Computed values

MoCr2CoB3 (Cmcm) by DFT-PBE => mean atomic volume 9.2 Å³ per atom